DFT results

Ba2MgO2Cl2 (space group I4/mmm)
functional: r²SCAN
ε$_{misfit}$ for the best simple lattice match to Ge(001) without symmetry breaking: 5.4 %